Computed values

1. W/Cl/W sandwich with bcc (110) leads and an Cl coverage of 12.3 atoms/nm², listed from the bottom up, close-packed rows parallel: DFT (r2SCAN) (remark: an idealized interface; a lower structure may exist) net Bader charge per unit area of the Cl -7.6 e/nm²
2. C40 TaSi<sub>2</sub>(0001)/C40 TaSi<sub>2</sub>(0001) interface with 6.7 × 10¹⁴ Cl atoms/cm², listed from the bottom up, close-packed rows parallel: DFT (r2SCAN) (remark: an idealized interface) net Bader charge per unit area of the Cl -4.4 e/nm²
3. CsCl-type RhAl(110)/8 Cl atoms per nm²/CsCl-type RhAl(110) junction, listed from the bottom up, close-packed rows parallel: DFT (r2SCAN) (remark: an idealized interface) net Bader charge per unit area of the Cl -5.8 e/nm²
4. Ir2Si-terminated MnP-type IrSi(101) / 7.3 Cl atoms per nm² / Ir2Si-terminated MnP-type IrSi(101) junction, listed from the bottom up, close-packed rows parallel, the two leads twinned: DFT (r2SCAN) (remark: an idealized interface) net Bader charge per unit area of the Cl -3.4 e/nm²
5. (111)-oriented Al<sub>3</sub>Sc–Cl–Al<sub>3</sub>Sc sandwich with AuCu3-type leads and 3.5 interlayer atoms per nm², listed from the bottom up, close-packed rows parallel, the two leads aligned: DFT (r2SCAN) (remark: an idealized interface) net Bader charge per unit area of the Cl -3.3 e/nm²
6. C11b WSi<sub>2</sub>(110)/Cl/C11b WSi<sub>2</sub>(110) junction with 7.1 Cl atoms/nm², listed from the bottom up, close-packed rows parallel: DFT (r2SCAN) (remark: an idealized interface) net Bader charge per unit area of the Cl -4.8 e/nm²
7. the bcc Mo(110) / 7.1 Cl atoms per nm² / bcc W(110) junction, listed from the bottom up, strained by up to 0.3%, close-packed rows parallel: DFT (r2SCAN) (remark: an idealized interface; a lower structure may exist) net Bader charge per unit area of the Cl -5.2 e/nm²
8. the Mo-terminated A15 Mo3Si(001) / 7 Cl atoms per nm² / Mo2Si-terminated A15 Mo3Si(001) junction, listed from the bottom up, close-packed rows parallel: DFT (r2SCAN) (remark: an idealized interface; a lower structure may exist) net Bader charge per unit area of the Cl -4.5 e/nm²
9. the CsCl-type RuAl(110) / 7.9 Cl atoms per nm² / CsCl-type RuAl(110) junction, listed from the bottom up, close-packed rows parallel: DFT (r2SCAN) (remark: an idealized interface) net Bader charge per unit area of the Cl -5.1 e/nm²